Computed values

- Cmcm NiB(111) on Ia-3 La2O3(110): r2SCAN+rVV10 shortest distance across 1.37 Å, interface dipole 3.39 eV
- TaC(100) (Fm$\bar{3}$m)/MgH$_{2}$(100) (P4$_{2}$/mnm) interface: r2SCAN+rVV10 shortest distance across 1.88 Å, interface dipole -0.191 eV
- Cu$_{2}$SnTe$_{3}$(010) (Imm2)/Ca$_{2}$Ta$_{2}$O$_{7}$(110) (Fd$\bar{3}$m) interface: r2SCAN+rVV10 shortest distance across 1.98 Å, interface dipole 0.189 eV
- P63/mmc Dy(10-10) on Pnna GeAsSe(001): r2SCAN+rVV10 shortest distance across 2.70 Å, interface dipole -1.52 eV
- PrHg(100) (Pm$\bar{3}$m)/Cu$_{2}$SiS$_{3}$(010) (Cc) interface: r2SCAN+rVV10 shortest distance across 2.78 Å, interface dipole -1.15 eV
- Y$_{2}$C(10$\bar{1}$4) (R$\bar{3}$m)/BiOF(001) (P4/nmm) interface: r2SCAN+rVV10 shortest distance across 2.22 Å, interface dipole -0.143 eV
- Nb$_{3}$Te(110) (Pm$\bar{3}$n)/SrAl$_{4}$O$_{7}$(001) (C2/c) interface: r2SCAN+rVV10 shortest distance across 2.04 Å, interface dipole 0.0578 eV
- RuB$_{2}$(100) (Pmmn)/PbF$_{2}$(111) (Fm$\bar{3}$m) interface: r2SCAN+rVV10 shortest distance across 1.44 Å, interface dipole 1.16 eV
- P63/mmc Zr(10-10) on Ia-3 In2O3(100): r2SCAN+rVV10 shortest distance across 1.97 Å
- Bi$_{2}$Ti$_{4}$O$_{11}$(100) (C2/c)/Cu$_{3}$TaS$_{4}$(100) (P$\bar{4}$3m) interface: r2SCAN+rVV10 shortest distance across 1.83 Å
- Al(100) (Fm$\bar{3}$m)/Zn$_{2}$SnO$_{4}$(001) (Imma) [spinel (100)] interface: r2SCAN+rVV10 shortest distance across 1.76 Å, interface dipole 0.338 eV
- WSi$_{2}$(101) (I4/mmm)/MgF$_{2}$(110) (P4$_{2}$/mnm) interface, coincidence cell 3: r2SCAN+rVV10 shortest distance across 1.91 Å, interface dipole 0.570 eV
- HfW$_{2}$(100) (Fd$\bar{3}$m)/CaI$_{2}$(0001) (P$\bar{3}$m1) interface: r2SCAN+rVV10 shortest distance across 2.87 Å, interface dipole 0.910 eV
- Fm-3m Pt(100) on Pcca BiGaO3(100), fit 3: r2SCAN+rVV10 shortest distance across 2.03 Å, interface dipole 1.67 eV
- Cu(111) (Fm$\bar{3}$m)/CaCd$_{2}$Sb$_{2}$(01$\bar{1}$1) (P$\bar{3}$m1) interface, coincidence cell 4: r2SCAN+rVV10 shortest distance across 2.48 Å, interface dipole 0.287 eV
- BaNiF$_{6}$(10$\bar{1}$0) (R$\bar{3}$m)/SiO$_{2}$(001) (P4$_{1}$2$_{1}$2) interface: r2SCAN+rVV10 shortest distance across 1.65 Å
- I4/mmm Mn2Au(001) on Pnma P2O5(100): r2SCAN+rVV10 shortest distance across 2.61 Å, interface dipole 0.212 eV
- YSi$_{2}$(10$\bar{1}$1) (P6/mmm)/SnO$_{2}$(100) (P4$_{2}$/mnm) interface: r2SCAN+rVV10 shortest distance across 1.65 Å, interface dipole -1.91 eV
- Fm-3m InTe(110) on Ia-3 Y2O3(110): r2SCAN+rVV10 shortest distance across 2.17 Å, interface dipole 2.34 eV
- Os(0001) (P6$_{3}$/mmc)/B$_{6}$P(10$\bar{1}$1) (R$\bar{3}$m) interface: r2SCAN+rVV10 shortest distance across 2.24 Å, interface dipole -0.414 eV
- ScSb(100) (Fm$\bar{3}$m)/LaSeF(10$\bar{1}$0) (P6$_{3}$/mmc) interface: r2SCAN+rVV10 shortest distance across 2.02 Å, interface dipole 0.539 eV
- PtTe$_{2}$(0001) (P$\bar{3}$m1)/Mg$_{3}$BN$_{3}$(10$\bar{1}$0) (P6$_{3}$/mmc) interface: r2SCAN+rVV10 shortest distance across 2.15 Å, interface dipole 1.06 eV
- Hf$_{2}$S(0001) (P6$_{3}$/mmc)/CaHI(001) (P4/nmm) interface: r2SCAN+rVV10 shortest distance across 3.02 Å, interface dipole 1.07 eV
- P$_{2}$O$_{5}$(100) (Pnma)/SiO$_{2}$(10$\bar{1}$1) (P3$_{2}$21) interface, coincidence cell 2: r2SCAN+rVV10 shortest distance across 1.67 Å
- Fm-3m YSe(100) on P41212 SiO2(100): r2SCAN+rVV10 shortest distance across 2.06 Å
- BAs(110) (F$\bar{4}$3m)/Cu$_{2}$O(110) (Pn$\bar{3}$m) interface: r2SCAN+rVV10 shortest distance across 2.04 Å
- Co(111) (Fm$\bar{3}$m)/GaN(0001)A (P6$_{3}$mc) interface: r2SCAN+rVV10 shortest distance across 1.79 Å, interface dipole -0.495 eV
- NbSe$_{2}$(0001) (P6$_{3}$/mmc)/Ba$_{2}$TiO$_{4}$(010) (P2$_{1}$/c) interface: r2SCAN+rVV10 shortest distance across 3.00 Å, interface dipole 1.18 eV
- Co$_{2}$MnGe(100) (Fm$\bar{3}$m)/Al$_{5}$C$_{3}$N(0001) (P6$_{3}$/mmc) interface: r2SCAN+rVV10 shortest distance across 2.05 Å, interface dipole 0.967 eV
- CuAl$_{2}$(110) (I4/mcm)/Nb$_{2}$O$_{5}$(100) (C2/c) interface: r2SCAN+rVV10 shortest distance across 1.77 Å, interface dipole -0.456 eV
- SrHCl(001) (P4/nmm)/Cu$_{2}$O(110) (Pn$\bar{3}$m) interface: r2SCAN+rVV10 shortest distance across 2.25 Å, interface dipole 0.157 eV
- CuSe$_{2}$(010) (Pnnm)/BP(110) (F$\bar{4}$3m) interface: r2SCAN+rVV10 shortest distance across 2.04 Å, interface dipole 0.0630 eV